{"compound": "Nb2MoZn", "space_group": "P4/mmm, no. 123", "method": "GGA-PBEsol", "elastic modulus C33 [GPa]": 244.0, "elastic modulus C44 [GPa]": 80.98, "ħω_p (directional average) [eV]": 4.408, "Drude ħω_p (ab-plane component) [eV]": 4.573, "Drude plasma frequency for light polarized along c [eV]": 4.059, "ρ × λ (directional average) [10⁻¹⁶ Ω m²]": 13.97}
{"compound": "In2GaBSb2P2", "space_group": "Pmm2, no. 25", "method": "PET-OMAD-S (machine-learned potential)", "volume per atom [A^3/atom]": 23.6}